Computed values

According to r2SCAN+rVV10 shifted to the HSE06 gap, cubic CsSnCl3 has a direct absorption at 589 nm of 8.4 per μm and an efficiency of an ideal solar cell 0.5 μm thick by direct absorption of 32.0 %. At the r2SCAN+rVV10 shifted to the HSE06 gap level, cubic K3TaPo4 (I-43m, cubic) shows a direct absorption at 589 nm of 11 per μm and an efficiency of an ideal solar cell 0.5 μm thick by direct absorption of 31.1 %. According to r2SCAN shifted to the HSE06 gap, MnTeS (F-43m) has a direct absorption at 589 nm of 46 per μm and an efficiency of an ideal solar cell 0.5 μm thick by direct absorption of 6.8 %. At the r2SCAN shifted to the HSE06 gap + spin-orbit coupling level, cubic Cs4PbU3S12 (Im-3m, cubic) shows a direct absorption at 589 nm of 25 per μm and an efficiency of an ideal solar cell 0.5 μm thick by direct absorption of 30.8 %.